DFT results

With DFT-r2SCAN, we obtain for Ba3In8Ga3 in C2/m a N(EF) of 0.43 per eV per atom.
With r2SCAN+rVV10, we obtain for Cs3TbBi2Te6 in C2/m, no. 12 an effective mass of electrons along the crystallographic a axis of 0.30 m_0, an effective mass of electrons along the crystallographic b axis of 0.34 m_0 and a me* (⊥ ab) of 5.4 m_0.
With r2SCAN+rVV10, we obtain for K8O3I2 in C2/m, no. 12 a Vzz(I) of -3.01 ×10²¹ V/m², an EFG asymmetry parameter η at the I site of 0.31, an I quadrupolar coupling constant CQ (absolute value) of 50.1 MHz and an I NQR frequency ν_NQR (highest line) of 14.8 MHz.
Calculations on Cs2Sc7CCl18 in R-3, no. 148 with r2SCAN+rVV10 yield an average QTAIM charge of Cs of 0.89 e, an average QTAIM charge of Sc of 1.91 e, an average QTAIM charge of C of -2.22 e and an average QTAIM charge of Cl of -0.72 e.
Calculations on Mg7Sb in Fm-3m, no. 225 with DFT-r2SCAN yield a position of the reflectivity dip of 670 nm and a reflectance at the dip of 70 %.
With DFT-r2SCAN, we obtain for Sr3LuRhO6 in R-3c, no. 167 an O quadrupolar coupling constant CQ (absolute value) of 4.79 MHz and an O NQR frequency ν_NQR (highest line) of 1.43 MHz.
Calculations on CsNdS2 in R-3m, no. 166 with r2SCAN+rVV10 yield an energy separation ΔE to the next valence band of 0.00 eV.
Calculations on Fe2Pt3Ag in P4/mmm, no. 123 with DFT-r2SCAN yield a N(EF) of 0.66 per eV per atom.